Simulation summary

InB₆N₄As₃ in Imm2 (-1.6% biaxial strain in the (010) plane) was studied in DFT (r2SCAN), where its maximum distance from In to its first-shell neighbors equals 2.116 Å and its out-of-plane strain ε_⊥ for the (010) orientation equals 0.753 %.
AuIn2 in Pnma (+1% biaxial strain in the (010) plane) was studied in DFT (r2SCAN), where its maximum distance from In to its first-shell neighbors equals 3.646 Å and its out-of-plane strain ε_⊥ for the (010) orientation equals -1.215 %.